DFT results

We ran ωB97X-D3(BJ) on gaseous Ir(dmae)2⁻ (singlet, anion of: bis(2-dimethylaminoethoxo)iridium) (remark: more diffuse functions might bind the anion more; the ion is at best metastable) and found that its iridium–oxygen distance (centre to ligand) is 2.095 Å, its iridium–nitrogen distance (centre to ligand) is 2.092 Å, its N-Ir-N bond angle is 179 degrees, its minimum N-Ir-O angle is 84 degrees, its θ_max(N–Ir–O) is 96 degrees and its O-Ir-O bond angle is 179 degrees.
We ran optB88-vdW//r²SCAN+rVV10 on the reaction MoO2Cl2 → MoO2Cl2* (between the inhibitors) at a full inhibitor layer of 1-hexyne (bound by BuCCH → C6H9* + ½ H2; 5.9 per nm²), less one molecule per cell, on clean Mo(110) (1.54 nm² cell) (remark: not checked against measurements) and found that its ΔE, separated reactants → adsorbed products is -2.47 eV.
When the initial uptake of MoCl5 after the inhibitor acetylacetone (enol) (100 Pa; a layer with a one-molecule gap in each cell wherever it stays) on clean Mo(110) vs. a-Si3N4, σ(NH2) = 4.3 nm⁻², σ(NH) = 4.3 nm⁻² (precursor at 10 Pa) is calculated with transition-state theory on optB88-vdW//r²SCAN+rVV10 (no better than guessing on published processes) (remark: r2SCAN+rVV10 missed its lab check on sticking probabilities; first steps on ideal surfaces, not a film's selectivity; one patch of a glass that a learned potential made; the slab has a lower form; this approach missed its lab check on selectivity; uptake on Mo(110) may be too high; uptake on Si3N4 may be too high), the log10 of the ratio of the uptake rate on Mo(110) to that on Si3N4 at 400 °C is 7.3 and the log10 of the ratio of the uptake rate on Mo(110) to that on Si3N4 at 550 °C is 7.0.
When the etch step (*N)2(*NH)SiF + HF(g) + H2O(g) → (*N)(*NH)SiF2 + *NH + H2O(g) (HF breaking the Si-N back bond (to *N), with H2O as the proton's relay) on β-Si3N4(0001) with 6.0 OH and 6.0 NH per nm² (1.50 nm² cell) is calculated with r²SCAN+rVV10 (remark: not checked against measurements; the surface is metastable, as it has a lower form), the E_ads of both molecules together before reaction (negative if bound) is -1.20 eV, the reaction energy at infinite separation of both reactants and products is -0.14 eV, the reaction energy ΔE = E(separated products) − E(separated reactants), best site found is -0.30 eV and the ΔE_rxn (separated reactants → adsorbed products, before desorption) is -0.68 eV.
We ran RPBE on a single O adatom on the Ni(111) surface and found that its dTS(ad–Ni), shortest, lowest-barrier hop is 1.80 Å, its transition-state height above the clean surface's topmost atom, for the lowest-barrier hop is 1.26 Å, its atoms-in-molecules (AIM) charge at the saddle point of the minimum-barrier hop is -0.86 e and its Hirshfeld spin moment (absolute value) of the diffusing adatom at the top of the lowest hopping barrier is 0.21 μB.
When an O atom (bonded to 1 In and 2 Ga at 1.79 to 2.14 Å) in amorphous In-Ga-Zn-O (In:Ga:Zn = 2:3:1) (defect-free, quenched sample 2) is calculated with HSE06 on r²SCAN geometries (remark: such values missed their lab check; a learned potential made the glass), the ¹⁷O quadrupolar coupling constant C_Q is 5.78 MHz.
When a surface Al atom (bonded to 3 O, and to Cl of the adsorbate; 0.3 Å above the adsorbate-free surface's top heavy atom) beside reacted GeCl4 (split into Cl3Ge (on Al and O) and Cl (on Al)) on clean α-Al2O3(0001) (coverage 0.73 per nm²) is calculated with r²SCAN ΔSCF on r²SCAN+rVV10 geometries (remark: its lab check passed, but had no case like this; its calibration, in a metal, may not carry over; other products may be lower), the Al 2p3/2 core-level binding energy (CLBE, from the surface's pre-adsorption vacuum level, aligned to one measured peak) is 78.88 eV.
When an O atom (of a hydroxyl; neighbours Ga at 1.89 Å (which has 5 O), In at 2.18 Å (5 O); H at 0.976 Å; 0.98 Å from the defect) at interstitial H (charge -1; as a hydroxyl; nearest metals Zn at 2.3 Å, Ga at 2.4 Å, In at 2.6 Å, In at 2.6 Å and In at 2.9 Å) in amorphous In-Ga-Zn oxide (In:Ga:Zn = 10:1:1) is calculated with DFT (r2SCAN) (remark: such values missed their lab check; a learned potential made the glass; it may ionize in a larger cell; metals trap two of the electrons, and in HSE06 such forms are almost never as stable as charge +1; includes a lasting rearrangement of the glass; the sign means little, as η is near 1), the ¹⁷O quadrupolar coupling constant C_Q is 5.88 MHz and the asymmetry ηQ of the quadrupole coupling tensor is 0.92.
We ran r²SCAN+rVV10 on Ta(NMe2)5 adsorbed on amorphous SiO2 with 4.1 OH per nm² (coverage 0.69 per nm², intact) (remark: one small patch, and a learned potential made the glass; the surface is metastable, as it has a lower form; at best metastable, as a reacted form is lower in r2SCAN+rVV10) and found that its sum of the net atomic Bader charges over the adsorbate is 0.11 e and its VL shift upon adsorption is -0.44 eV.
When O-site N in rutile tin(IV) oxide (space group P42/mnm) (charge +2, spin 1/2, about C1 symmetry, nucleus: Sn with 6 O at 2.04 to 2.09 Å, 4.31 Å from the atom with the most spin) is calculated with r²SCAN on HSE06 geometries (remark: this charge is never the stable one; the isotropic part lacks core polarization), the ¹¹⁹Sn isotropic hyperfine parameter is 25.6 MHz and the ¹¹⁹Sn dipolar hyperfine coupling T (A∥ = a_iso + 2T) is 0.52 MHz.
When a short-circuited Pt(001)/BaTiO3(001)/Pt(001) capacitor with a tetragonal P4mm film (17 cation planes thick, ending in BaO, fcc Pt strained to fit the film, abrupt single-domain model) is calculated with r²SCAN+rVV10 (remark: not checked against measurements), the internal electric field along the film normal (positive along the polarization) is 1.4 MV/cm.
When the aqueous cleavage of the Si-O bond of SiH3-OSiH3 (a cluster model of hydrogen silsesquioxane) by HF with H3O⁺ (3 further explicit waters, etchant at 1 mol/L, its parts already together, associative path) is calculated with ωB97M-V/C-PCM//B3LYP-D4 (remark: this method missed its lab check), the Gibbs free energy of the reactant complex relative to the separated reactants at 25 °C is 39.9 kJ mol⁻¹, the relative free energy ΔG of the adduct IM1 at 25 °C (separated reactants taken as zero) is 65.8 kJ mol⁻¹, the G_rel of intermediate 2 (adduct, 25 °C, reference: reactants at infinite separation) is 27.6 kJ mol⁻¹ and the product-complex free energy at 25 °C, referenced to the free reactants is 18.4 kJ mol⁻¹.
When B-site Zn in BN (boron nitride) (space group F-43m) (charge +1, 2 unpaired electrons, no free-carrier scattering, 1e20 defects/cm³) is calculated with PBEsol (partly with r²SCAN force constants) + T-matrix and Boltzmann transport (remark: the same calculation in r2SCAN missed its lab check on dopants that give free carriers; the defect's scattering is probably a little low; leaves out scattering by the defect's spin or reorientation; rough, as its spin state depends on the k-points), the mode-averaged phonon-defect scattering rate at ν = 3 THz is 1.2 ns⁻¹, the mode-averaged phonon-defect scattering rate at ν = 4 THz is 6.0 ns⁻¹, the mode-averaged phonon-defect scattering rate at ν = 6 THz is 430 ns⁻¹, the mode-averaged phonon-defect scattering rate at ν = 8 THz is 180 ns⁻¹, the mode-averaged phonon-defect scattering rate at ν = 12 THz is 130 ns⁻¹ and the mode-averaged phonon-defect scattering rate at ν = 16 THz is 110 ns⁻¹.
When gaseous Ga(OiPr)2⁻ (singlet, anion of: diisopropoxogallium) is calculated with ωB97X-D3(BJ), the zero-point vibrational energy is 5.295 eV.
When H adatom on Ir(211) precovered with 14.6 F atoms per nm² (1.09 nm² cell) is calculated with rev-vdW-DF2 (remark: the layer has a lower arrangement that the search missed), the d_min(H–Ir), adsorbate H to surface Ir is 1.73 Å.
When hydrogen interstitial defect in amorphous In-Ga-Zn oxide of metal composition In:Ga:Zn = 5:1:3 (Fermi level at the conduction band minimum, against ½H2) is calculated with hybrid DFT (HSE06) (remark: a learned potential made the glass; not checked against measurements; some of its traps are shallow in r2SCAN, and may ionise in a larger cell), the formation energy standard deviation among defect sites, charge -1 is 0.31 eV.
When an m-HfO2 (011) slab in vacuum (P21/c, 8 cation layers) (with 3 HCl taken up on each face per 37 Å² cell) is calculated with r²SCAN+rVV10 (remark: not checked against measurements), the mean QTAIM charge of the cations in cation plane 1 from the surface (top and bottom averaged) is 2.62 e, the mean QTAIM charge of the cations in cation plane 2 from the surface (top and bottom averaged) is 2.66 e, the mean QTAIM charge of the cations in cation plane 3 from the surface (top and bottom averaged) is 2.65 e and the mean QTAIM charge of the cations in cation plane 4 from the surface (top and bottom averaged) is 2.65 e.
When an O atom (bonded to 1 In and 2 Ga at 1.83 to 2.19 Å) in InGaZnO4 (amorphous, low density, 4.75 g/cm³) (defect-free, quenched sample 4) is calculated with r²SCAN with semicore states (remark: such values missed their lab check; a learned potential made the glass), the ¹⁷O quadrupolar coupling constant C_Q is -5.37 MHz.
We ran scalar-relativistic r²SCAN on a single gas-phase pair of neutral Ru and Ba atoms (lowest electronic state found, spin-unrestricted) and found that its number of unpaired electrons (nα − nβ) at r = 1.6 Å is 0.00, its number of unpaired electrons (nα − nβ) at r = 1.8 Å is 0.00, its number of unpaired electrons (nα − nβ) at r = 2 Å is 0.00 and its number of unpaired electrons (nα − nβ) at r = 2.2 Å is 2.
We ran DFT-LDA on a rutile-type TiO2–HfO2 superlattice with (100) interfaces (1 and 1 cation planes in turn, stress-free, space group Cmm2, the ideal rutile cell's axes, single domain at 0 K and fixed strain) (remark: the same calculation in r2SCAN+rVV10 missed its lab check; the cell is polar, so this may be a frozen ferroelectric's response; undoped rutile TiO2 comes out much too soft) and found that its mean zero-frequency dielectric permittivity ε(0) is 36.1, its static k value (out of plane) is 37.6, its static dielectric constant along a is 37.6, its static permittivity εb is 37.6 and its static dielectric constant along c is 33.2.
When a surface Al atom (bonded to 9 Al, and to Zn of the adsorbate; 0.1 Å above the adsorbate-free surface's top heavy atom; one of 2 alike) beside intact adsorbed ZnEt2 on clean Al(111) (coverage 0.91 per nm²) is calculated with r²SCAN ΔSCF on r²SCAN+rVV10 geometries (remark: its lab check passed, but had no case like this; at best metastable, as a reacted form is lower), the Al 2p3/2 binding energy (referenced to the Fermi level, calibrated to one measured line) is 72.72 eV, the binding energy offset of the aluminum 2p3/2 photoemission peak from the substrate's own peak is 0.06 eV, the initial-state term of ΔEB(Al 2p3/2) relative to the substrate line is 0.12 eV and the final-state (screening) contribution to the Al 2p3/2 binding energy shift from the substrate line is -0.06 eV.
We ran DD-RSH-CAM on Hf-site Ta in HfZrO4 (hafnium zirconate) (space group P-1) (an ordered alloy) (remark: spin-orbit coupling matters here, and is left out; less sure for a partly filled d or f shell; this method missed its lab check) and found that its trap level Et − Ev (+/0) is 5.21 eV, its donor ionization energy (+/0) is 1.31 eV, its acceptor ionization energy (0/-) is 5.75 eV and its trap depth Ec − Et (0/-) is 0.76 eV.
When Sb on Y's site in cubic Y2O3 (space group Ia-3) (on the 8a site with 6 O neighbours at a mean 2.28 Å) is calculated with DFT (r2SCAN), the antimony Bader net charge at a total defect charge of +2 is 3.02 e, the antimony Bader net charge at a total defect charge of 0 is 1.92 e and the antimony Bader net charge at a total defect charge of -2 is 0.69 e.
We ran PBEsol on rescaled r²SCAN geometries (VASP) on interstitial Au at the extrinsic stacking fault on (111) in Si (space group Fd-3m) (charge +1, relative to its lowest site in the bulk) (remark: not checked against measurements) and found that its segregation energy at a site with 6 silicon neighbours, 1.7 Å from the fault centre is -0.133 eV.
We ran rev-vdW-DF2 on VCl2 (vanadous chloride) (space group C2/m) (remark: open d shells are described poorly without a U) and found that its minimum Cl-Cl distance is 3.373 Å and its minimum Cl-V distance is 2.457 Å.
When gaseous Pt(MeCp)Me (name: methyl(methylcyclopentadienyl)platinum) is calculated with PBE0-D3(BJ)//ωB97X-D3(BJ) (remark: a ground state's spin is unsure), the triplet energy relative to the singlet (without ZPE) is 0.16 eV.
We ran DFT-LDA on SrTiO3 (perovskite) with vacancy concentrations of 1/8 V_Sr and 1/8 V_O per formula unit (lowest arrangement found, stress-free, space group Amm2, pseudocubic axes a ≤ b ≤ c) (remark: the same calculation in PBEsol on the r2SCAN+rVV10 structure missed its lab check) and found that its ion-clamped dielectric constant in the a direction is 6.04, its ion-clamped dielectric constant along b is 6.04 and its optical-frequency dielectric constant for E ∥ c is 5.90.
When the gas-phase dissociative ionization e⁻ + CHFI2 → CHI2 + F⁺ + 2 e⁻ is calculated with PBE0-D3(BJ)//ωB97X-D3(BJ), the thermodynamic threshold energy at 0 K is 21.75 eV.
We ran r²SCAN+rVV10 on pseudomorphic Zn on Rh(111) (remark: this method missed its lab check on wetting; the slab's magnetism may be an artefact) and found that its ΔE per atom for adding monolayer 1 from unstrained bulk metal (< 0 for wetting) is -0.89 eV, its energy cost per atom of growing monolayer 2 from strain-free bulk metal is -0.11 eV, its energy cost per atom of growing monolayer 3 from strain-free bulk metal is -0.04 eV, its change in surface energy on adding the first monolayer, relative to the bulk metal is -2.29 J m⁻², its per-atom atomization energy of the first adsorbed monolayer, to free atoms and the bare substrate is 2.57 eV and its energy cost per atom of placing the first monolayer in the second layer, with the substrate's top layer above it is 0.22 eV.
When an O atom (bonded to 2 In and 2 Zn; 3.41 Å from the defect) at an O vacancy (charge 0; the missing O was bonded to 3 In and 1 Ga; nearest metals In at 1.7 Å, Ga at 1.7 Å, In at 2.6 Å, In at 2.8 Å and In at 3.5 Å) in amorphous In-Ga-Zn-O (In:Ga:Zn = 3:1:1) is calculated with HSE06 on r²SCAN geometries (remark: such values missed their lab check; a learned potential made the glass; the sign means little, as η is near 1), the ¹⁷O quadrupolar coupling constant C_Q is -3.13 MHz.
When C-site Ni in 3C-carborundum (space group F-43m) is calculated with hybrid DFT (HSE06) (remark: less sure for a partly filled d or f shell; this method missed its lab check), the trap level Et − Ev (2+/+) is 1.73 eV, the trap depth Ec − Et (2+/+) is 0.50 eV, the trap level Et − Ev (+/0) is 2.00 eV and the donor ionization energy (+/0) is 0.23 eV.
When the etch step *NbCl4 + *Cl → NbCl5(g) (the Nb is an adatom, and takes Cl from the terrace) on Nb(110) with a terrace Cl coverage of 0.8 nm⁻² (1.23 nm² cell) is calculated with RPBE//r²SCAN+rVV10 (remark: not checked against measurements), the net reaction energy after product desorption is 4.35 eV.